With r2SCAN with a full core hole, we obtain for an O atom (neighbours Ga at 1.82 Å (which has 4 O), In at 2.19 Å (5 O), In at 2.22 Å (5 O)) in low-density a-InGaZnO4 model with ρ = 4.75 g·cm⁻³ (defect-free, quenched sample 4, 1 eV broadening, energy scale calibrated to ZnO's measured peak) (remark: such values missed their lab check; a learned potential made the glass) an O K-edge absorption onset at a cross section of 0.25 Mb of 531.64 eV, an O K-edge XAS intensity-weighted average energy (IWAE, 528–548 eV) of 538.26 eV, an energy position of peak 1 of 3 in the O K-edge X-ray absorption near-edge structure of 532.9 eV, a position of the 2nd of 3 oxygen K-edge absorption peaks of 535.7 eV and an O K-edge XANES peak position (peak 3 of 3) of 543.0 eV.

Calculations on the band of the antisymmetric C-H stretch of CH3 bonded to N (mixed with the symmetric C-H stretch of CH3 bonded to C; 7 modes per cell) at the reacting site after the step O-H* + Hf(NEtMe)4 → O-Hf(NEtMe)3* + HNEtMe on a-SiO2 (4.1 OH/nm²) (1.5 nm² cell) with rev-vdW-DF2 (remark: not checked against measurements; one small patch, and a learned potential made the glass; the product may have lower forms) yield an out-of-plane IR intensity per cell of 20 km/mol.